DFT results

formula  case  method  remark  ¹¹⁹Sn isotropic hyperfine parameter [MHz]  ¹¹⁹Sn dipolar hyperfine coupling T (A∥ = a_iso + 2T) [MHz]
rutile tin(IV) oxide  nearest-neighbor Ga_Sn–V_O pair, charge +2, spin 1/2, about Cs symmetry, nucleus: Sn with 6 O at 2.04 to 2.08 Å, 4.7 Å from the atom with the most spin  HSE06  the isotropic part lacks core polarization  10.6  0.32